Calculated properties

Compound & Case & Method & Remark & Result \\
\hline
clean (111) surface of silicon in its 2×2 adatom reconstruction & reaction PH3(g) → PH2* + H* (dissociative adsorption; PH2 goes to the Si rest atom and H to the Si adatom) at an adatom and the nearest rest atom (bare Si and bare Si), A = 1.54 nm² per surface cell & transition-state theory on HSE06-D3(BJ)//r2SCAN+rVV10 & r2SCAN+rVV10 missed its lab check on barriers; the path was followed in a higher electronic state & log10 of the rate of crossing the barrier in s⁻¹ (from the gas at 1 Torr, per free site, 600 °C) 4.7; log10 of the rate of crossing the barrier in s⁻¹ (from the gas at 1 Torr, per free site, 800 °C) 4.3; log10 of the rate of crossing the barrier in s⁻¹ (from the gas at 1 Torr, per free site, 1000 °C) 4.0 \\
silanol-terminated SiO$_2$(101) in the α-cristobalite structure, α$_{OH}$ = 4.9 OH/nm² (single silanols only) & reaction O-H* + AlMe3 → O-AlMe2* + CH4 (first ligand exchange), A = 1.63 nm² per surface cell & transition-state theory on RPBE//r2SCAN+rVV10 & r2SCAN+rVV10 missed its lab check on barriers & log10 of the rate of crossing the barrier in s⁻¹ (from the gas at 1 Torr, per free site, 200 °C) -2.3; log10 of the rate of crossing the barrier in s⁻¹ (from the gas at 1 Torr, per free site, 300 °C) -1.9; log10 of the rate of crossing the barrier in s⁻¹ (from the gas at 1 Torr, per free site, 400 °C) -1.7; log10 of the rate constant of crossing the barrier in s⁻¹ (from the adsorbed state, 100 °C) 8.8; log10 of the rate constant of crossing the barrier in s⁻¹ (from the adsorbed state, 200 °C) 9.7 \\
H-covered Si(001)-2×1 & reaction SiCl2(g) + H* → SiHCl2* (insertion in a surface bond) at a surface Ge atom next to Ge, 2.36 nm² cell & transition-state theory on ωB97M-V//r2SCAN+rVV10 & not checked against measurements & log10 of the rate of crossing the barrier in s⁻¹ (from the gas at 1 Torr, per free site, 400 °C) -1.1; log10 of the rate of crossing the barrier in s⁻¹ (from the gas at 1 Torr, per free site, 600 °C) -0.4; log10 of the rate of crossing the barrier in s⁻¹ (from the gas at 1 Torr, per free site, 800 °C) 0.0; log10 of the rate of crossing the barrier in s⁻¹ (from the gas at 1 Torr, per free site, 1000 °C) 0.4; log10 of the rate constant of crossing the barrier in s⁻¹ (from the adsorbed state, 400 °C) 6.9; log10 of the rate constant of crossing the barrier in s⁻¹ (from the adsorbed state, 600 °C) 8.3 \\
adsorbate-free Ge(001)-(2×1) & reaction SiH2Cl2(g) → SiHCl2* + H* (dissociative adsorption) at the two atoms of one dimer (bare Ge and bare Ge), A = 2.56 nm² per surface cell & transition-state theory on r2SCAN+rVV10 & this method missed its lab check on barriers & log10 of the rate of crossing the barrier in s⁻¹ (from the gas at 1 Torr, per free site, 300 °C) 0.3; log10 of the rate of crossing the barrier in s⁻¹ (from the gas at 1 Torr, per free site, 400 °C) 0.5; log10 of the rate of crossing the barrier in s⁻¹ (from the gas at 1 Torr, per free site, 500 °C) 0.6; log10 of the rate constant of crossing the barrier in s⁻¹ (from the adsorbed state, 300 °C) 7.7; log10 of the rate constant of crossing the barrier in s⁻¹ (from the adsorbed state, 400 °C) 8.2; log10 of the rate constant of crossing the barrier in s⁻¹ (from the adsorbed state, 500 °C) 8.7 \\
otherwise hydrogen-covered 4H-SiC(0001) & reaction SiCl2(g) + CH3* → CH2(SiHCl2)* (insertion in a surface bond) at a surface Si atom, neighbouring Si atom carrying H, lateral cell area 0.98 nm² & transition-state theory on RPBE//r2SCAN+rVV10 & not checked against measurements & log10 of the rate of crossing the barrier in s⁻¹ (from the gas at 1 Torr, per free site, 1100 °C) -6.1; log10 of the rate of crossing the barrier in s⁻¹ (from the gas at 1 Torr, per free site, 1350 °C) -4.8; log10 of the rate of crossing the barrier in s⁻¹ (from the gas at 1 Torr, per free site, 1600 °C) -3.8 \\